First-principles data

compound, space group, system, theory, remark, result
"ionizing electron–IrH(CO)2 collision in the gas phase that yields the IrH(CO) cation, a neutral CO fragment and 2 free electrons", -, -, ωB97M-V//ωB97X-D3(BJ), not checked against measurements, minimum energy thermochemically required for the reaction at 0 K 10.07 eV
HI adsorbed on Si-terminated MnP-type RhSi(011) (axes b < a < c), -, -, RPBE//rev-vdW-DF2, "the same calculation in rev-vdW-DF2 missed its lab check; some starts fell apart, so it may be short-lived", Ead (negative = bound) 0.07 eV
gaseous Si(CH3)2(N(CH3)2)(OSiH2OSiH2OH), -, -, ωB97X-D3(BJ), -, dipole moment μ 3.46 D
antipolar orthorhombic (Pbca) Hf0.5Zr0.5O2 with Cd on 6.25% of the cation sites and compensating vacancies on 3.12% of the O sites, -, "stress-free, one quasi-random Hf15Zr15Cd2O62 cell", r2SCAN+rVV10, -, average Bader charge of Cd 1.32 e; average Bader charge of Hf 2.72 e; average Bader charge of Zr 2.69 e; average Bader charge of O -1.35 e
alpha-quartz SiO2, P3221, "N on O's site next to interstitial F, in its lowest form at each charge", HSE06 hybrid DFT, not checked against measurements, (+1/0) CTL above the VBM 1.67 eV; rate of change with pressure of ET − EV for the (+1/0) level 21 meV/GPa; pressure coefficient of the energy separation from the (+1/0) level up to the CBM 84 meV/GPa
reaction CpH* → (Cp)* + H* on Si-terminated IrSi(011) (axes b < a < c), -, -, rev-vdW-DF2, -, "C-H separation at the saddle point for the dissociating bond 1.60 Å; rigid-slab imaginary frequency at the first-order saddle point, given as a positive number 787 1/cm; net charge on the adsorbate at the saddle point (Bader partitioning) -0.93 e; ΔE_ZPE‡ for the forward reaction -0.19 eV"
gaseous ClO, -, name: chlorine monoxide, ωB97M-V//ωB97X-D3(BJ), -, O 2p character of the orbital vacated on vertical ionization 59 %; Cl 3p character of the orbital vacated on vertical ionization 40 %; rms radius of the orbital vacated by ionization without geometry relaxation 1.3 Å
gaseous SbF4, -, name: antimony tetrafluoride, r2SCAN-D4//ωB97X-D3(BJ), not checked against measurements, first vertical ionization energy 11.32 eV; IE_ad 10.04 eV; vertical electron affinity EA_v 3.46 eV; adiabatic electron affinity (AEA) 4.46 eV; vertical detachment energy (VDE) of the anion 5.02 eV
"polar orthorhombic (Pca21) HfO2 with Ce on 12.5% of the cation sites, with the dopants filling adjacent cation planes in turn, normal to the polar phase's c axis", -, "stress-free, Hf28Ce4O64 cell, uniform polarization reversal through the tetragonal structure", r2SCAN meta-GGA, not checked against measurements, "ferroelectric switching barrier 53.1 meV per formula unit; total energy change on polarization reversal with the dopant configuration frozen 0.0 meV per formula unit; ferroelectric polarization Ps along c, half of the total reversal 2P_s 46.5 μC cm⁻²"
gas-phase electron-impact dissociative ionization e + YCl3 → YCl2⁺ + Cl + 2e, -, -, PBE0-D3(BJ)//ωB97X-D3(BJ), not checked against measurements, minimum energy thermochemically required for the reaction at 0 K 11.81 eV
"HfO2 in the tetragonal P42/nmc structure with Ba replacing 6.25% of the cations, charge-balanced by vacancies on 3.12% of the O sites", -, "clamped to the polar phase's (001) plane at +2% biaxial strain, in its own lowest orientation, one quasi-random Hf30Ba2O62 cell", GGA-PBEsol, "not checked against measurements; the tetragonal cell is distorted, and is tetragonal only on average", "pseudocubic lattice parameter, shortest axis 5.046 Å; second-longest pseudocubic lattice parameter 5.117 Å; largest of the three pseudocubic cell lengths 5.379 Å"
wurtzite AlN, -, "point defect N(i), charge 0, spin 1/2, about Cs symmetry, nucleus: Al with 4 N at 1.87 to 1.90 Å, 4.44 Å from the atom with the most spin, mean of 2 alike", HSE06 hybrid DFT, the isotropic part lacks core polarization, a_iso(²⁷Al) 4.01 MHz; ²⁷Al anisotropic hyperfine constant b (A∥ = a + 2b) 0.63 MHz
surface decomposition of CHCHCHC* to CCHCHC* + H* on the Al termination of θ-CuAl2(001), -, -, r2SCAN+rVV10//rev-vdW-DF2, the same calculation in rev-vdW-DF2 missed its lab check, Ea from the adsorbed reactant 1.50 eV
Al3Ni, Pnma, 0.2 at.% excess Al, r2SCAN + transition-state theory with r2SCAN vibrations, this method missed its lab check on diffusion in compounds; leaves out a mechanism that could be faster; a lower path may exist, "activation energy for net-transport (non-tracer) diffusion of Ni along the c axis at 300 °C 2.70 eV; lg D of Ni parallel to c at 100 °C, mass-transport diffusivity rather than tracer diffusivity, D in cm² s⁻¹ -38.7; lg D of Ni parallel to c at 300 °C, mass-transport diffusivity rather than tracer diffusivity, D in cm² s⁻¹ -26.0; lg D of Ni parallel to c at 400 °C, mass-transport diffusivity rather than tracer diffusivity, D in cm² s⁻¹ -22.5; Arrhenius pre-exponential term for net Ni transport diffusivity along [001], not tracer diffusivity 0.005 cm²/s; activation volume for net-transport (non-tracer) diffusion of Ni along the c axis 0.51 atomic volumes"
HfO2 (Pca2₁) doped with Ti at 6.25% of the cation sublattice, -, "(001) film at -2% biaxial strain, one quasi-random Hf30Ti2O64 cell", r2SCAN+rVV10, -, ρ 10.523 g/cm3; effective frequency of the polar phonons 324 1/cm
2H-MoSe2, -, point defect O(Se), HSE06 hybrid DFT, -, sole stable charge state 0.00 e
amorphous In-Ga oxide (In:Ga = 3:1), -, "O atom (bonded to 3 In; 1.78 Å from the defect) at interstitial H (charge +1; as a hydroxyl; nearest metals In at 2.5 Å, In at 2.6 Å, In at 2.8 Å, In at 2.9 Å and In at 2.9 Å)", LAK on r2SCAN geometries, such values missed their lab check; a learned potential made the glass, ¹⁷O C_Q 3.18 MHz
aqueous half-reaction [Pt(OH)2(H2O)4]²⁺ + 2 e⁻ ⇌ [Pt(OH)2(H2O)2] + 2 H2O, -, -, DLPNO-CCSD(T)/CBS//B3LYP-D4 plus ωB97M-V/SMD solvation with no outer waters and a literature proton hydration energy, the same calculation in ωB97M-V/SMD missed its lab check; the method's mean absolute error on like measurements is 0.29 V, standard reduction potential E° versus the standard hydrogen electrode 1.21 V
gas-phase dissociative electron attachment e⁻ + Me2C=CH2 → CH3C(CH)CH3 + H⁻, -, parent molecule: isobutene, PBE0-D3(BJ)//ωB97X-D3(BJ), not checked against measurements, minimum energy thermochemically required for the reaction at 0 K 4.05 eV
adsorbate-free cubic-phase TaN(100) with structural distortion, -, "surface Ta atom (bonded to 5 N, and to F of the adsorbate; 0.6 Å below the adsorbate-free surface's top heavy atom; one of 4 alike) beside intact adsorbed MoF6, coverage 0.65 per nm²", PBEsol ΔSCF on r2SCAN+rVV10 geometries, "its lab check passed, but had no case like this; the thin slab distorts; the surface is metastable, as it has a lower form; the slab is probably too thin, so it may be 0.4 eV off; its calibration, in a metal, may not carry over; at best metastable, as a reacted form is lower", binding energy Eb of the tantalum 4f7/2 level with respect to the Fermi energy after calibration to one experimental line 23.93 eV
CHCHCHCCH adsorbed on Si-terminated NbSi2(10-12), -, -, rev-vdW-DF2, this method missed its lab check, ΔE_form (ref. CH4(g) and H2(g)) 4.78 eV
gas-phase dissociative electron attachment e⁻ + SiH2(OEt)2 → SiH2(OEt)⁻ + OEt, -, -, B2GP-PLYP-D3(BJ)//ωB97X-D3(BJ), not checked against measurements; a structure keeps a stray imaginary mode, minimum energy thermochemically required for the reaction at 0 K 3.83 eV
dissociation of adsorbed IrH(CO)3 into adsorbed Ir(CO)3 and H on Ir(111), -, -, rev-vdW-DF2, -, "Ir-H separation at the saddle point for the dissociating bond 2.63 Å; rigid-slab imaginary frequency at the first-order saddle point, given as a positive number 209 1/cm; net charge on the adsorbate at the saddle point (Bader partitioning) 0.01 e; ΔE_ZPE‡ for the forward reaction -0.05 eV"
Ruddlesden-Popper Sr2ZrO4, -, "(001) film at 0% biaxial strain, space group P42/ncm, the ideal Ruddlesden-Popper cell's axes a ≤ b", PBEsol on r2SCAN+rVV10 geometries, not checked against measurements, "a-axis Born effective charge averaged over the Sr atoms 2.35 e; avg. Sr Born effective charge (BEC, bb component) 2.35 e; mean Sr Born charge Z* parallel to the c axis 2.63 e; a-axis Born effective charge averaged over the Zr atoms 5.85 e; avg. Zr Born effective charge (BEC, bb component) 5.85 e; mean Zr Born charge Z* parallel to the c axis 4.98 e"
CaAu, Cmcm, "r2SCAN structure, axes a < c < b", LAK + Boltzmann transport with a constant mean free path, not checked against measurements, "transverse orbital magnetoresistance Δρ/ρ at Bλ = 100 T nm (averaged over three axes) 1.1 %; transverse orbital magnetoresistance Δρ/ρ at Bλ = 1000 T nm (averaged over three axes) 36 %; longitudinal orbital magnetoresistance Δρ/ρ at Bℓ = 100 T nm, averaged over three axes 0.47 %; longitudinal orbital magnetoresistance Δρ/ρ at Bℓ = 1000 T nm, averaged over three axes 14 %"
gaseous RuO2(OH)2, -, name: dihydroxodioxoruthenium, ωB97M-V//ωB97X-D3(BJ), not checked against measurements, IE_ad 10.28 eV; adiabatic electron affinity (AEA) 2.71 eV
clean W(110), -, "reaction Hf(NEtMe)4 → C12H31HfN4* + H* (by C-H scission; Hf(NEtMe)4 = tetrakis(ethylmethylamido)hafnium) at a full inhibitor layer of 3-hexyne (bound by hexyne → C6H9* + ½ H2; 3.4 per nm²), less one molecule per cell,, 1.48 nm² cell", r2SCAN+rVV10, -, reacting C–H bond distance at the saddle point 1.52 Å; reacting H–W bond distance at the saddle point 1.92 Å; reacting C–W bond distance at the saddle point 2.50 Å
substitutional nitrogen impurity (N_O) in amorphous In-Ga-Zn-O of composition In:Ga:Zn = 10:1:1, -, "at an O site originally bonded to In at 2.09 Å, In at 2.15 Å, In at 2.26 Å, In at 2.42 Å, Fermi level at the conduction band minimum, against ½N2 and ½O2", DD-PBE0, "a learned potential made the glass; not checked against measurements, and a related check on crystals missed; one site in one model; includes a lasting rearrangement of the glass", ΔEf (charge +1) 5.11 eV
breaking of the Si–N bond by aqueous HF plus H3O⁺ in a Si(OSiH3)(NH2)2-NHSiH3 cluster representing silicon oxynitride, -, "3 further explicit waters, etchant at 1 mol/L, its parts already together, associative path", ωB97M-V/SMD//B3LYP-D4, this method missed its lab check, "ΔG(INT4) vs. separated reactants (adduct, 25 °C) -76.6 kJ/mol; Gibbs free energy of the fifth transition state (2 H transfers) relative to the separated reactants at 25 °C -74.2 kJ/mol; Gibbs free energy at 25 °C of adduct intermediate Int5 referenced to the infinitely separated reactants -131.9 kJ/mol; G(TS6, Si-N breaking) − G(separated reactants) at 25 °C -111.4 kJ/mol; relative Gibbs energy of the post-reaction complex (25 °C, separated reactants as zero) -132.6 kJ/mol"
atomic I adsorbed on Sc/Si-terminated ScSi(010) (axes c < a < b), -, -, detailed balance with unit sticking on rev-vdW-DF2, this method missed its lab check on binding energies; the program warned about an electronic state, log₁₀ of the desorption rate coefficient in s⁻¹ at 200 °C -26.7; log₁₀ of the desorption rate coefficient in s⁻¹ at 300 °C -19.7; log₁₀ of the desorption rate coefficient in s⁻¹ at 400 °C -14.7
elementary step CH3N(CH3)CHC(CH2)O* + O* → CH3N(CH2)CHC(CH2)O* + OH* on Cu(111), -, -, RPBE//rev-vdW-DF2, -, transition-state energy relative to the separately adsorbed reactants 0.46 eV
a-HfO2 slab with 6.7 surface OH per nm², -, "inhibitor layer of 3-hexyne (bound by hexyne + H* → C6H11*), 1.19 nm² cell", HSE06-D3(BJ)//r2SCAN+rVV10, r2SCAN+rVV10 missed its lab check on layers' densities and losses; one patch of a glass that a learned potential made; this layer may not form, "saturated surface coverage, with filling stopped when sites run out or the energy gain per further molecule is more than 0.5 eV below that of the first 2.5 molecules per nm²"